Calculated properties

When tetragonal Ce₂Pd₂In (P4/mbm, No. 127) is calculated with r²SCAN, the site moments (Ce) is 0.84 μB. We ran r²SCAN+U shifted to the HSE06 gap on KLiCeBr5 (C2/c) and found that its onset of direct absorption at 1 per μm is 6.17 eV, its computed onset above band gap is 1.35 eV, its onset of direct absorption at 10 per μm is 7.08 eV, its direct absorption at 589 nm is 0.00 per μm and its efficiency of an ideal solar cell 0.5 μm thick by direct absorption is 0.0 %. When monoclinic Pr₂AlGe₆ (C2/m, No. 12) is calculated with r²SCAN, the resistivity times mean free path along worst axis is 68.0 ×10⁻¹⁶ Ω m². When Ti6AuAs2 (P-62m) is calculated with r²SCAN, the formation energy is -0.69 eV per atom. When TmIr2 (Fd-3m) is calculated with r²SCAN, the mean Bader charge (Tm) is 1.67 e and the mean Bader charge (Ir) is -0.84 e. When iron-57 Mössbauer spectra of triclinic C₂₄H₁₆FeN₁₀Se₂ (P1̄, No. 2) is calculated with r²SCAN+rVV10, the isomer shift against α-iron (Fe) is 0.35 mm/s, the quadrupole splitting (Fe) is -0.50 mm/s, the field gradient Vzz (Fe) is -2.88 ×10²¹ V/m² and the field gradient's asymmetry (Fe) is 0.48. When tetragonal Rb₂SrPa₂O₇ (I4/mmm, No. 139) is calculated with r²SCAN, the nearest neighbours (Pa–O) is 2.03 Å, the nearest neighbours (Rb–O) is 2.82 Å and the nearest neighbours (Sr–O) is 2.88 Å. We ran r²SCAN on hexagonal GdFe₄B (P6/mmm, No. 191) and found that its mean Bader basin volume (Gd) is 16.3 Å³, its mean Bader basin volume (Fe) is 13.3 Å³ and its mean Bader basin volume (B) is 9.8 Å³. We ran r²SCAN on BaAu2Zn6 (P4/mmm) and found that its interband ε2 (0.5 eV) is 79, its interband ε2 (0.75 eV) is 42, its interband ε2 (1 eV) is 34, its interband ε2 (1.25 eV) is 31, its interband ε2 (1.5 eV) is 37 and its interband ε2 (2 eV) is 21. We ran r²SCAN+U on orthorhombic SrCuCo₂F₈ (Cmmm, No. 65) and found that its volume is 13.4 Å³ per atom. We ran HSE on Cs2NpBr8 (C2/m) and found that its computed band gap is 2.71 eV. When tetragonal Ca₅Au₄Zn (P4/mmm, No. 123) is calculated with r²SCAN, the states at Fermi level with spin-orbit coupling is 0.59 per eV per atom. When monoclinic Y₅HfAs₆ (C2/m, No. 12) is calculated with r²SCAN, the unscreened plasma energy of free electrons is 3.31 eV, the least unscreened plasma energy over polarisations is 3.20 eV, the lowest plasmon is 0.89 eV, the width of clear window above plasmon is 0.07 eV, the sunlight absorbed by an opaque piece is 62 % and the daylight through a 10 nm film is 36 %. When monoclinic NiVSe₄ (Cm, No. 8) is calculated with r²SCAN+rVV10, the log moment slope with log volume is 0.50 and the hydrostatic bulk modulus is 36.3 GPa. We ran r²SCAN on HfZrTiNi3PdAs4 (Pm) and found that its field gradient Vzz (Hf) is -9.01 ×10²¹ V/m², its field gradient's asymmetry (Hf) is 0.25, its quadrupole coupling size (Hf) is 734 MHz, its highest NQR line (Hf) is 156 MHz, its field gradient Vzz (Zr) is 5.32 ×10²¹ V/m² and its field gradient's asymmetry (Zr) is 0.97. When monoclinic Ni₃Pd₄ (C2/m, No. 12) is calculated with r²SCAN, the states at the Fermi level is 1.01 per eV per atom. When Y2HfIr4Ge3 (P-4m2) is calculated with r²SCAN, the mean Bader charge (Y) is 1.82 e, the mean Bader charge (Hf) is 1.62 e, the mean Bader charge (Ir) is -1.37 e and the mean Bader charge (Ge) is 0.07 e. When monoclinic K₃TlCl₆ (P2₁/c, No. 14) is calculated with r²SCAN+rVV10, the volume is 29.4 Å³ per atom. We ran r²SCAN on hexagonal Sc₆MnBi₂ (P6̄2m, No. 189) and found that its site moments (Mn) is -3.51 μB. We ran r²SCAN on tetragonal CaRh₄Si₃ (P4/mmm, No. 123) and found that its mean Bader charge (Ca) is 1.41 e, its mean Bader charge (Rh) is -0.86 e and its mean Bader charge (Si) is 0.68 e. We ran r²SCAN+rVV10 on triclinic Er(IO₃)₃·2H₂O (P1̄, No. 2) and found that its shear modulus is 22.4 GPa, its Young's modulus is 56.9 GPa, its Poisson ratio is 0.27, its density is 5.23 g/cm³, its hydrostatic bulk modulus is 39.8 GPa and its universal anisotropy index is 0.64. When monoclinic Bi₄Se₅S (C2/m, No. 12) is calculated with r²SCAN+rVV10, the gap slope with pressure is -67.0 meV/GPa, the computed gap slope with log volume is 2.11 eV, the computed least direct gap slope with log volume is 0.64 eV and the hydrostatic bulk modulus is 31.5 GPa. When K5O2Cl (I4/mcm) is calculated with r²SCAN, the distance to the next valence band is 0.00 eV. We ran r²SCAN+rVV10 on hexagonal EuAuSb (P6₃/mmc, No. 194) and found that its shear modulus is 31.5 GPa, its Young's modulus is 80.4 GPa, its Poisson ratio is 0.28, its density is 9.93 g/cm³, its hydrostatic bulk modulus is 53.5 GPa and its universal anisotropy index is 0.53.